Computed values

the transition state of the gas-phase protolysis Ir(EtCp)(CO)2 + CH3OH → Ir(CH3O)(CO)2 + EtCpH (singlet path; EtCpH: 1-ethylcyclopentadiene) was studied in ωB97X-D3(BJ), where its absolute frequency of the imaginary mode equals 889 cm-1 and its q_Hirshfeld (first reactant fragment) equals 0.05 e. Within ωB97X-D3(BJ), the TS for ligand exchange between Nb(CH3)3Cl2 and SiH3N(CH3)2 in the gas phase giving Nb(N(CH3)2)(CH3)3Cl + SiH3Cl (reaction path with spin multiplicity 1) is found to have an absolute frequency of the imaginary mode of 115 cm-1 and a q_Hirshfeld (first reactant fragment) of 0.00 e. the TS of the protolysis Ti(NH2)3F(g) + NH3(g) → Ti(NH2)4(g) + HF(g) (reaction path with spin multiplicity 1) was studied in ωB97X-D3(BJ), where its absolute frequency of the imaginary mode equals 140 cm-1 and its q_Hirshfeld (first reactant fragment) equals -0.05 e. Within ωB97X-V, the transition structure for formation of NiHCl and SiHCl3 via gas-phase ligand exchange of NiCl2 with SiH2Cl2 (triplet channel, reaction step 1 of 2) is found to have an absolute frequency of the imaginary mode of 59 cm-1, a r(Ni–Cl) for the extra bond linking the two reactants of 2.44 Å, a Mayer bond order for the additional inter-reactant Ni-Cl bond of 0.39, a r(Ni–Si) for the extra bond linking the two reactants of 2.52 Å, a Mayer bond order for the additional inter-reactant Ni-Si bond of 0.29 and a q_Hirshfeld (first reactant fragment) of -0.05 e. Within ωB97X-D3(BJ), the gas-phase protonolysis TS for InF3 + CH3C(O)OH → In(CH3C(O)O)F2 + HF (reaction path with spin multiplicity 1) is found to have an absolute frequency of the imaginary mode of 151 cm-1 and a q_Hirshfeld (first reactant fragment) of 0.00 e. Within ωB97X-D3(BJ), the TS of the protolysis MoO2Cl2(g) + PH3(g) → MoO2(PH2)Cl(g) + HCl(g) (reaction path with spin multiplicity 1) is found to have an absolute frequency of the imaginary mode of 762 cm-1 and a q_Hirshfeld (first reactant fragment) of -0.13 e. Within ωB97X-D3(BJ), the transition state of the gas-phase abstraction Pt(MeCp)(CH3)3 + O → Pt(cyclo[C(CH2)CHCHCHCH])(CH3)3 + OH (on the S = 1 surface) is found to have an absolute frequency of the imaginary mode of 1032 cm-1, a q_Hirshfeld (first reactant fragment) of 0.13 e and a total spin population on the atoms of the first reactant of 0.48. Within B3LYP-D4/C-PCM, TS1 (Sn(OH)3-OSn(OH)3 + H2SO4, Sn–O cleavage, SnO2 cluster model, aq.) (3 further explicit waters, etchant at 1 mol/L, its parts already together, a path on which the metal first binds the new group; at this point: Sn-O forms) is found to have an imaginary-mode frequency ν_i (magnitude) of 59 cm-1 and an angle θ between the incipient bond and the bond to the leaving group (LG) of 72 deg.